Calculated properties

EV93 gives SnCu₂Te₃ in Cm, #8 (Imm2 configuration) a DOS within ~0.4 eV of EF of 0.182 states/eV per atom.

Hartree-Fock predicts that Zn₄Hg₃CdSe₈ in P3m1, #156 has a mean atomic volume of 28.3 Å^3/atom.

PET-MAD-S 1.6 (machine-learned potential) predicts that Ga₄InCu₂ in C2/m, #12 has a softest optical mode frequency at q = 0 (negative if unstable) of 50.37 cm⁻¹.

r²SCAN-L gives WNb₂TaS₈ in P-6m2, #187 a DOS within ~0.4 eV of EF of 0.525 states/eV per atom.

MACE-MPA-0 (machine-learned potential) gives Y₂Se₃ in Ia-3, #206 an aggregate compressional wave velocity VP of 4.104 km/s, a vt (polycrystal) of 2.176 km/s and an elastic Debye temperature θD of 234.3 K.

MACE-MPA-0 (machine-learned potential) predicts that Sn₂TiIn₃O₆ in C2/m, #12 has a mean atomic volume of 15.9 Å^3/atom.

MS-PBEl predicts that NiZr₂As₂ in P6₃/mmc, #194 has a calculated energy band gap of 0.00 eV.

rev-vdW-DF2 predicts that Nb₂Sn₂PtS₁₀ in P-3m1, #164 has a formation energy of -0.74 eV per atom.

hybrid DFT (HSE06) gives Co2AlSi in Fm-3m (spins ferromagnetic) a magnetic moment of 0.35 μB per atom.

DFT (LDA) gives MnFeS₃ in P2₁/m, #11 a magnetic moment of 0.59 μB per atom.

rSCAN predicts that NbAl3 in Pm-3m has a DOS within ~0.2 eV of EF of 0.508 states/eV per atom and an average vF of 5.606 10⁵ m/s.

PET-OMat-S (machine-learned potential) gives Au3Cd4 in I4/mmm an elastic stiffness constant C44 of 21.94 GPa and a Poisson's ratio (Voigt–Reuss–Hill average) of 0.429.

DFT (LDA) predicts that Hf4ZrS10 in P-3m1 has a calculated energy band gap of 0.66 eV.

PET-OMat-S (machine-learned potential) gives W7Ge in I4/mmm a formation energy of 0.17 eV per atom.

WC predicts that CoNiMo₂ in P4/mmm, #123 (lattice fixed to that of Mo₂RhCo) has a DOS within ~0.2 eV of EF of 0.885 states/eV per atom, a DOS spin polarization near EF of 19.26 % and a largest atomic spin magnetic moment of 0.568 μB.

r²SCAN+rVV10 gives TaCoSe5 in Cmcm (+1.5% uniaxial strain along [100]) a cell parameter a of 3.436 Å, a cell length b of 12.20 Å, a c-axis length of 13.97 Å, a crystallographic density Dx of 7.200 g/cm³, an average distance from each atom to its closest neighbor of 2.421 Å and a shortest Se nearest-neighbour distance of 2.345 Å.